{"compound": "H_i close to the Si(001)–SiO₂ boundary", "system": "0.5 Å into the Si from interface 1, bonded to 2 Si at charge +1, bonded to 1 Si at charge -1", "method": "hybrid DFT (HSE06)", "remark": "one site in one model; shallow levels aren't counted; its depth differs with its charge", "energetically favored charge state with E_F at the VBM of silicon [e]": 1, "most stable charge state for a Fermi level at the Si conduction-band edge [e]": -1}
{"compound": "oxygen vacancy (V_O) in the vicinity of the HfSiO₄/Si(001) interface", "system": "0.4 Å into the amorphous HfSiO4 from interface 1, the upper (001) face of Si against HfSiO4", "method": "HISS", "remark": "one site in one model; shallow levels aren't counted; a lower structure may be missing", "energetically favored charge state with E_F at the VBM of silicon [e]": 2, "most stable charge state for a Fermi level at the Si conduction-band edge [e]": 0.00}